First-principles data

LuThPd2 (Amm2) by DFT (r2SCAN) → nearest-neighbour bond length d(Th–Pd) 2.89 Å, nearest-neighbour bond length d(Lu–Pd) 2.94 Å